First-principles data

cesium lanthanum fluoride (Cs₃LaF₆) (space group R3̄); r2SCAN; static dielectric constant: 9.9
ordered Zr₀.₅Ti₀.₅S₂ (space group P2/m); r2SCAN+rVV10; static dielectric constant: 138.6
TlBO2 (space group P21); r2SCAN+rVV10; static dielectric constant: 9.4
hexagonal boron nitride; r2SCAN+D4; static dielectric constant: 5.2 [experimental value: static permittivity = 4 (hexagonal, ceramic, 298 K, at 1 MHz)]
LiZr₃O₅N (space group P3m1); HSE06; static dielectric constant: 34.1
CsBF₄ (cesium tetrafluoroborate) (space group F4̄3m); r2SCAN; static dielectric constant: 4.4
potassium silver gold telluride (K₂AgAuTe₂) (space group P2/m); r2SCAN+rVV10; static dielectric constant: 9.4
NaCaBO3 (space group P213); r2SCAN; static dielectric constant: 7.2
magnesium gallium nitride (Mg₃Ga₂N₄) (space group P3̄m1); r2SCAN; static dielectric constant: 20.7
potassium lithium beryllium fluoride (K₂Li₂Be₃F₁₀) (space group Fdd2); r2SCAN+rVV10; static dielectric constant: 5.0
Mg₂NF (space group Pmma); r2SCAN; static dielectric constant: 8.8
BaBrCl (barium bromide chloride) (space group F4̄3m); r2SCAN+rVV10; static dielectric constant: 7.1
α-calcium silicon nitride; r2SCAN; static dielectric constant: 14.8
NaGaBrCl₃ (space group Cm); r2SCAN+rVV10; static dielectric constant: 7.8
lithium thallium rhenium oxide (LiTlRe₂O₈) (space group P3̄); r2SCAN+rVV10; static dielectric constant: 7.5
lithium zinc fluoride (Li₂ZnF₄) (space group I4̄2m); r2SCAN; static dielectric constant: 4.2